Calculated properties

Task: estimate the DFT-HSE06 result for a Sn substitutional on Bi (Sn_Bi) (site 2 of 2) in monoclinic Pb₃Bi₂S₆ (space group C2/m) (doped with 12.5% tin) (remark: doubtful).
Answer: theoretical largest eigenvalue gap in the neighborhood of the Fermi level 0.559 eV

Task: estimate the WC result for the (100) surface of Y2RhAl4Ge2 (space group I4/mmm) (8.3 Å film).
Answer: mean density of states in a window of roughly ±0.2 eV centred on EF 0.518 states/eV per atom

Measurements on TlSbS2 (P-1) find a smallest direct gap of 1.69 eV (300 K, reflectivity).
Q: What does DFT-HSE06 give for weissbergite (TlSbS₂)?
A: The theoretical minimum direct energy gap is 2.233 eV.

Task: estimate the DFT-PBEsol result for trigonal CdZn₂STe₂ (space group P3m1).
Answer: lowest zone-center optical phonon frequency (negative if imaginary) 34.92 cm^-1

Q: What does HISS give for monoclinic FeCo₄Ge(110) surface (space group C2/m) (slab thickness = 12.6 Å)?
A: The total magnetic moment per atom is 1.78 μB/atom.

Task: estimate the DFT-r2SCAN result for triclinic LiCl₂(100) surface (space group P1̄) (slab thickness = 14.0 Å).
Answer: surface formation energy 0.15 J m-2

Task: estimate the DFT-HSE06 result for trigonal CsSrSbBr₆(112̄0) surface (space group P312) (slab thickness = 11.4 Å) (remark: doubtful: the cells may differ in a second way, such as a distortion that only some of them made, so their differences needn't come from the stated change).
Answer: electron affinity (EA) 3.52 eV

Q: What does DFT-HSE06 give for a Cr substitutional on vanadium (Cr_V) in trigonal VSnS₂Se₂ (space group P3̄m1) (sublattice concentration 1/4) (remark: doubtful: it includes the strain energy of another functional's geometry)?
A: The substitution energy is 0.84 eV.

Q: What does DFT-PBEsol give for an Ir substitutional on Si (Ir_Si) in sinoite (Si₂N₂O) (sublattice concentration 1/24) (remark: doubtful: the cell isn't fully relaxed)?
A: The net spin magnetisation per cell is 1 Bohr magnetons and the maximum spin magnetic moment on a single atom is 0.395 Bohr magnetons.

Q: What does AM05 give for CsRbK2Pt2Te4 (space group C2)?
A: The formation energy from the elements is -0.79 eV per atom.

Q: What does r²SCAN+D3(BJ)-ATM give for a neutral Te-on-Se antisite defect (Te_Se) (site 1 of 3) in monoclinic Pt₃SSe₃Te₂ (space group Cm) (supercell of 27 atoms)?
A: The mean density of states in a window of roughly ±0.4 eV centred on EF is 0.232 states/eV per atom.

Q: What does r²SCAN+D3(BJ)+SOC give for hexagonal Ta(0001) surface (space group P6₃/mmc) (slab thickness = 5.0 Å)?
A: The mean density of states in a window of roughly ±0.2 eV centred on EF is 1.574 states/eV per atom.